C3H5N2O4PZn (P21/c) | r2SCAN+rVV10 | hole mass (along a) 1.6 m_e | hole mass (along b) 3.1 m_e
C₁₃H₁₁ClF₂N₂O₃ (P1̄) | r2SCAN+rVV10 | hole mass (along [110]) 3.3 m_e
K₂Ge(IO₃)₆ (R3̄) | r2SCAN | hole mass (in the ab plane) 8.4 m_e
CsAuThTe₃ (Cmcm) | r2SCAN+rVV10 | hole mass (along a) 0.24 m_e | hole mass (along c) 1.0 m_e | hole mass (along b) 6.3 m_e
Al₂GeS (I4̄2d) | r2SCAN | hole mass (in the ab plane) 0.71 m_e | hole mass (along c) 0.64 m_e
CaZnBr₄ (Cmcm) | r2SCAN+rVV10 | hole mass (along a) 0.58 m_e | hole mass (along b) 4.4 m_e | hole mass (along c) 32 m_e
Ca₅MnSe₆ (C2/m) | r2SCAN+rVV10 | hole mass (at 16° from a) 1.5 m_e | hole mass (along b) 2.4 m_e | hole mass (at 16° from the normal to the ab plane) 3.9 m_e
ZnMn₅Cl₁₂ (C2/m) | r2SCAN+U+rVV10 | hole mass (along a) 1.9 m_e | hole mass (along b) 1.9 m_e
Ca4Ce3NpN8 (R-3m) | r2SCAN | hole mass (in the ab plane) 15 m_e
Cs2NbI4Br2 (I4/mmm) | r2SCAN+rVV10 | hole mass (in the ab plane) 4.9 m_e | hole mass (along c) 20 m_e
BaLa₄Ti₄O₁₅ (P3c1) | r2SCAN | hole mass (in the ab plane) 5.9 m_e | hole mass (along c) 8.0 m_e
Ag₂C₂O₅ (P1) | r2SCAN | hole mass (at 6° from [1−10]) 1.7 m_e | hole mass (at 28° from [110]) 3.1 m_e | hole mass (at 12° from the normal to the ab plane) 18 m_e